Simulation summary

HSE06 hybrid DFT run on Zr5Ru (space group #12) finished: DOS near E_F (about ±0.2 eV) = 0.920 states/eV per atom
HSE06 hybrid DFT run on Zn6SSe5 (space group #25), neutral oxygen interstitial, supercell of 24 atoms finished: calculated largest energy gap near the Fermi level = 2.381 eV, calculated energy gap between occupied and unoccupied states = 2.381 eV
rMS-RPBEl run on HgSb2 (space group #141), (110) surface, t_film = 4.1 Å (remark: doubtful: it includes the strain energy of another functional's geometry) finished: E_surf = 0.0 J m⁻²
vdW-DF3-opt2 run on kyanite (Al2SiO5), substitutional ruthenium on the silicon site (site 1 of 2), substituted fraction x = 1/4 (remark: doubtful) finished: calculated largest energy gap near the Fermi level = 1.922 eV; vs measured: undoped Al2SiO5 (kyanite, P-1): band gap = 9.4 eV (300 K, normal-incidence specular reflectance)
HSE06 hybrid DFT run on pyroxene-type iron metagermanate, (001) surface, t_film = 10.0 Å (remark: doubtful: it includes the strain energy of another functional's geometry) finished: E_surf = 1.0 J m⁻²
DFT (PBEsol) run on Pd2CuAl (space group I4/mmm) finished: DOS near E_F (about ±0.4 eV) = 0.255 states/eV per atom
r2SCAN meta-GGA run on Zr3Re8Al (space group #156) finished: formation energy from the elements = -0.3 eV atom⁻¹
r2SCAN meta-GGA run on monoclinic Nb6C5 (space group #12), substitutional silver on the niobium site (site 2 of 2), substituted fraction x = 1/18 (remark: doubtful: a label or description may not fit the structure that was computed) finished: ⟨d⟩ from the doped site to its 5 NNs = 2.508 Å
HSE06 hybrid DFT run on MnAuO3 (space group P21/m), neutral H interstitial, 30-atom cell, from the pure elements (remark: not the ground state; doubtful: it includes the strain energy of another functional's geometry) finished: formation energy = -0.4 eV
PET-OMat-S (machine-learned potential) run on Sr2Pd4PSb3 (space group #115), substitutional bismuth on the antimony site (4-fold site), substituted fraction x = 1/12 finished: ΔE_sub = 0.7 eV
HSE06 hybrid DFT run on CsRb3Pd2H4 (space group #38) finished: bulk modulus B = 14 GPa
r2SCAN meta-GGA run on Pd9CuSn2 (space group P4/mmm), Ag substituting for Pd (site 1 of 4), 1 in 18 finished: lattice parameter a = 4.001 Å, c lattice constant = 11.62 Å, ⟨d⟩ from the doped site to its 12 NNs = 2.767 Å, lattice volume change on a per-atom basis = 0.619 %
rev-vdW-DF2 run on PbGeAs4Te8 (space group Cm) finished: formation energy from the elements = -0.1 eV atom⁻¹
DFT (PBEsol) run on Nb5Pd4Au (space group #123) finished: DOS near E_F (about ±0.2 eV) = 0.786 states/eV per atom
HISS run on Ta5WMo4 (space group #123), (110) surface, t_film = 4.5 Å finished: DOS near E_F (about ±0.2 eV) = 0.835 states/eV per atom
r2SCAN meta-GGA run on Cu2HfS3 (space group #11), (010) surface, t_film = 3.6 Å finished: ionization potential (IP) = 5.5 eV
r2SCAN+SOC run on palladium, (311) surface, t_film = 5.8 Å finished: DOS near E_F (about ±0.2 eV) = 1.994 states/eV per atom
SevenNet-l3i5 (machine-learned potential) run on InAl5As3Sb3 (space group #156), neutral antisite aluminum on the antimony sublattice (site 1 of 3), 36-site supercell, all Δμ = 0 relative to the elemental phases finished: formation energy = 1.6 eV
r2SCAN+rVV10 run on Ir2IBr5 (space group #1) finished: density ρ = 6.886 g cm⁻³, average nearest-neighbour interatomic distance = 2.510 Å, lattice parameter a = 6.385 Å, unit-cell edge length b = 6.456 Å, c lattice constant = 6.458 Å, mean nearest-neighbour (NN) distance of iodine for a coordination number of 2 = 2.619 Å
r2SCAN meta-GGA run on chalcopyrite copper indium sulfide, substitutional lithium on the indium site, 25% Li doping finished: lattice parameter a = 5.455 Å, c lattice constant = 11.06 Å, ⟨d⟩ from the doped site to its 4 NNs = 2.410 Å, lattice volume change on a per-atom basis = -3.020 %
DFT (PBEsol) run on Ti3Co2Al (space group #123), (110) surface, t_film = 6.0 Å finished: E_surf = 2.0 J m⁻²
r2SCAN meta-GGA run on Cu2SiTe3 (space group #43), (010) surface, t_film = 6.2 Å finished: work function Φ = 5.1 eV
r2SCAN0 run on Li2CdSiSe4 (space group #121) finished: calculated bandgap = 3.8 eV
DFT (PBEsol) run on Ta4VMn5 (space group #123), (101) surface, t_film = 5.9 Å finished: DOS near E_F (about ±0.2 eV) = 0.988 states/eV per atom
DFT (PBEsol) run on TiNiSi2 (space group #129) finished: elastic stiffness coefficient c33 = 216.5 GPa, elastic stiffness coefficient c44 = 123.5 GPa, ν_VRH = 0.227, speed of sound (longitudinal, polycrystalline) = 7.357 km/s, polycrystalline shear wave velocity = 4.372 km/s, elastic-constant Debye temperature T_D = 612.8 K
mBEEF run on TiAl3-type Pd3In, substitutional yttrium on the indium site, 12.5% Y doping finished: DOS near E_F (about ±0.4 eV) = 0.546 states/eV per atom
r2SCAN meta-GGA run on RuIr2Cu2Al4 (space group I-4m2), (100) surface, 6.1 Å film finished: work function Φ = 4.4 eV
SevenNet-0+D3(BJ) (machine-learned potential) run on Ti3Ni3PtBi4 (space group #8) finished: volume per atom = 20 Å³/atom
r2SCAN+rVV10 run on tungsten sulfoselenide (space group #187), neutral missing tungsten atom (next to 6 Se), supercell of 24 atoms (remark: doubtful: the moment doesn't fit the electron count, so bands are partly filled on this k-mesh) finished: net magnetic moment of the simulation cell (spin only) = 0.928 Bohr magnetons, highest spin moment of any atom = 0.081 Bohr magnetons
DFT (PBEsol) run on ZrTaC (space group C2/m), (110) surface, 9.1 Å film finished: E_surf = 2.9 J m⁻²
DFT (PBEsol) run on La3Pd5Si (space group #12), substitutional copper on the palladium site (12-fold site), substituted fraction x = 1/20 finished: DOS near E_F (about ±0.4 eV) = 0.524 states/eV per atom
r2SCAN+SOC run on Au2Cu3Zn3 (space group Pmmm), neutral Au vacancy, 32-atom cell finished: DOS near E_F (about ±0.4 eV) = 0.283 states/eV per atom